DFT results

bare Mo(110), surface Mo atom (bonded to 10 Mo, and to C of the adsorbate; level with the adsorbate-free surface's top heavy atom) beside intact adsorbed 1,2,4-triazole, coverage 0.89 per nm² by r2SCAN ΔSCF on r2SCAN+rVV10 geometries (remark: its lab check passed, but had no case like this) -> E_B(Mo 3d5/2) (E_F = 0, calibrated to one experimental line) 227.70 eV, Mo 3d5/2 BE shift from the substrate signal -0.20 eV, Mo 3d5/2 initial-state shift vs. the substrate line -0.09 eV, core-hole screening contribution to the Mo 3d5/2 BE shift relative to the substrate signal -0.11 eV